First-principles data

Formula & Symmetry & System & Functional & Result \\
\hline
scandium gold germanide ScAuGe & #186 & -0.5% uniaxial strain along [11-20] & HSE06 & electronic DOS in a window of about ±0.2 eV centered on the Fermi energy 0.221 states/eV per atom; energy difference ΔE with respect to the unstrained lattice 0.202 meV per atom; uniaxial stress (tension positive) -0.681 GPa \\
Er2SbSe & #166 & - & r²SCAN & magnetization M 1.26 μB per atom \\
potassium zinc antimonide K4ZnSb2 & #166 & - & HSE06 & electron effective mass m* 0.24 m_e \\
Al4P3Sb & #38 & - & GGA-PBEsol & min. optical phonon freq. at Γ (imag. as negative) 54.32 cm⁻¹; isotropic average of the lattice thermal conductivity tensor at 300 K 28.14 W/m·K; isotropic average of the lattice thermal conductivity tensor at 300 K in the absence of isotopic disorder 28.47 W/m·K \\
PbSiGe6 & #82 & +2% biaxial strain in the (001) plane & r²SCAN & electronic DOS in a window of about ±0.2 eV centered on the Fermi energy 0.016 states/eV per atom; energy difference ΔE with respect to the unstrained lattice 6.957 meV per atom; average of the two in-plane principal stresses (tension taken as positive) 2.213 GPa \\
intermetallic Ta4Cr3 & #191 & - & AM05 & volume 15.0 A^3/atom \\
MgK2GeO4 & #82 & - & r2SCAN+D3(BJ) & electron effective mass m* 0.42 m_e \\
HgZn2S3 & P63mc & - & GLLB-SC & hole eff. mass (directional harmonic avg.) 0.463 m_e \\
Hg3HfTi2N6 & C2/m & - & HSE06 & formation enthalpy -0.53 eV/atom \\
AuAgSr2PSb & #8 & - & HSE06 & energy relative to the composition-weighted average of Sr2Ag2PSb and Sr2Au2PSb in their P-6m2 forms 3.649 meV per atom \\
In5NP2As2 & #160 & - & vdW-DF3-opt1 & min. optical phonon freq. at Γ (imag. as negative) 30.22 cm⁻¹ \\
intermetallic Rh2ZnMg & #123 & - & HSE06 & theoretical bandgap energy 0.00 eV \\